r²SCAN predicts that wurtzite-structure AlN containing 4.17 at.% zinc and 4.17 at.% zirconium relative to total cations (unstressed, one Al44Zn2Zr2N48 SQS, uniform polarity inversion across the flat-layer hexagonal state) (remark: the same calculation in r2SCAN+rVV10 missed its lab check; real films switch at far lower fields) has a homogeneous-switching coercive field from the path's steepest slope, forward of 28.7 MV/cm and a backward intrinsic coercive field (maximum-slope estimate from the switching path) of 28.7 MV/cm.
B2GP-PLYP-D3(BJ)//ωB97X-D3(BJ) gives the reaction Pt(C2H4)(CO)3(g) + e⁻ → Pt(C2H4)(CO)2⁻(g) + CO⁺(g) + e⁻ (remark: not checked against measurements) a thermochemical threshold E_th(0 K) of 13.93 eV.
LAK on r2SCAN geometries gives an In atom (bonded to 5 O; 3.99 Å from the defect) at interstitial H (charge -1; as H on metal; nearest metals Zn at 1.7 Å, Zn at 1.8 Å, Zn at 2.4 Å, Zn at 2.6 Å and Zn at 2.6 Å) in amorphous multicomponent oxide with In, Ga and Zn cations in a mole ratio of 1:1:4 (remark: such values missed their lab check, which had only other elements; a learned potential made the glass; usually not the lowest form at this charge) a C_Q (e²qQ/h) of ¹¹⁵In of -198 MHz.
transition-state theory on optB88-vdW//r2SCAN+rVV10 gives the reaction [C5H7O2]* + HfCl4 → Cl* + [C5H7O2]HfCl3* at a full inhibitor layer of acetylacetone (enol) (bound by Hacac → C5H7O2* + ½ H2; 2.7 per nm²) on W(110) (clean surface) (lateral cell area 1.48 nm², under 10 Pa of gas) (remark: not checked against measurements; a higher saddle may lie on the way; an unconfirmed saddle; the product can fall back, so it assumes a further step that takes 1 s; with estimated vibrations) a log10 of the net turnover frequency in s⁻¹ at 150 °C, neglecting competing reactions of -14.4, a log10 of the net turnover frequency in s⁻¹ at 250 °C, neglecting competing reactions of -14.4 and a log10 of the net turnover frequency in s⁻¹ at 350 °C, neglecting competing reactions of -14.3.